Calculated properties

Within DD-r2SCAN, a vacancy of N in β-Si3N4 (P63/m) (in its lowest form at each charge) (remark: the supercell may bias an open shell's anisotropy; not checked against measurements) is found to have a rate of change of formation energy with (001) in-plane biaxial tensile strain at charge 0 of 48 meV/%, a strain derivative of the defect formation energy for uniaxial stress along [100] (tensile strain positive), charge state 0, minimum over defect orientations of -68 meV/% and a highest slope of formation energy vs. tensile strain among defect orientations, uniaxial stress along [100], charge 0 of 126 meV/%.

A vacancy–F defect pair (V_Al–F_O) in α-alumina (ground-state configuration in each charge state) was studied in DFT (r2SCAN) (remark: the supercell may bias an open shell's anisotropy; not checked against measurements), where its rate of change of formation energy with (001) in-plane biaxial tensile strain at charge 0 equals -53 meV/%, its strain derivative of the defect formation energy for uniaxial stress along [100] (tensile strain positive), charge state 0, minimum over defect orientations equals -34 meV/% and its highest slope of formation energy vs. tensile strain among defect orientations, uniaxial stress along [100], charge 0 equals -4 meV/%.

Within DFT (r2SCAN), Fe substituting for La (Fe_La) in A-type lanthanum oxide (ground-state configuration in each charge state) (remark: the supercell may bias an open shell's anisotropy; not checked against measurements) is found to have a sensitivity of the defect formation energy to biaxial tensile strain in the (001) plane, charge state +2, electron chemical potential at the VBM of 202 meV/%, a minimum ∂E_form/∂ε over orientations, uniaxial tension along [100] with lateral relaxation, charge state +2, Fermi level at E_v of 22 meV/% and a formation energy change per unit tensile strain under [100] uniaxial stress, highest value over orientations, q = +2, E_F at the valence band maximum of 72 meV/%.

Mn on the Y site in cubic yttrium(III) oxide (Ia-3) (lowest-energy structure taken separately for each charge) was studied in DD-r2SCAN (remark: the supercell may bias an open shell's anisotropy; not checked against measurements), where its biaxial strain coefficient of the defect formation energy ((001) plane, tensile positive), lowest value over all orientations, charge state 0 equals 57 meV/%, its maximum dE_f/dε over defect orientations for biaxial tensile strain in the (001) plane, charge state 0 equals 149 meV/%, its strain derivative of the defect formation energy for uniaxial stress along [110] (tensile strain positive), charge state 0, minimum over defect orientations equals 10 meV/% and its highest slope of formation energy vs. tensile strain among defect orientations, uniaxial stress along [110], charge 0 equals 111 meV/%.

Within hybrid DFT (HSE06), C on O's site next to Mg on Hf's site in monoclinic HfO2 (P21/c) (in its lowest form at each charge) (remark: the supercell may bias an open shell's anisotropy; not checked against measurements) is found to have a rate of change of formation energy with (001) in-plane biaxial tensile strain at charge 0 of -25 meV/% and a strain derivative of the defect formation energy under uniaxial tension along [100], charge state 0 of -65 meV/%.

Within DD-r2SCAN, Li on Zn's site next to interstitial F in InGaZnO4 (P2/m) (with its cations ordered, in its lowest form at each charge) (remark: the supercell may bias an open shell's anisotropy; not checked against measurements) is found to have a sensitivity of the defect formation energy to biaxial tensile strain in the (001) plane, charge state -1, electron chemical potential at the VBM of -238 meV/% and a ∂E_form/∂ε for [100] uniaxial loading with free lateral relaxation, tensile strain positive, charge -1, Fermi energy at the VBM of -64 meV/%.

Within hybrid DFT (HSE06), Cu substituting for Si (Cu_Si) in alpha-quartz silica (ground-state configuration in each charge state) (remark: the supercell may bias an open shell's anisotropy; not checked against measurements) is found to have a sensitivity of the defect formation energy to biaxial tensile strain in the (001) plane, charge state -2, electron chemical potential at the VBM of -56 meV/%, a minimum ∂E_form/∂ε over orientations, uniaxial tension along [100] with lateral relaxation, charge state -2, Fermi level at E_v of -40 meV/% and a formation energy change per unit tensile strain under [100] uniaxial stress, highest value over orientations, q = -2, E_F at the valence band maximum of -4 meV/%.

Mn substituting for Mg (Mn_Mg) in magnesium oxide (ground-state configuration in each charge state) was studied in DFT (r2SCAN) (remark: the supercell may bias an open shell's anisotropy; not checked against measurements), where its biaxial strain coefficient of the defect formation energy ((001) plane, tensile positive), lowest value over all orientations, charge state +1, Fermi energy at the valence-band edge equals -42 meV/%, its largest (most positive) strain derivative of the formation energy among defect orientations, (001) biaxial tension, charge state +1, Fermi level at the valence band maximum equals 50 meV/%, its minimum ∂E_form/∂ε over orientations, uniaxial tension along [110] with lateral relaxation, charge state +1, Fermi level at E_v equals -20 meV/% and its formation energy change per unit tensile strain under [110] uniaxial stress, highest value over orientations, q = +1, E_F at the valence band maximum equals 24 meV/%.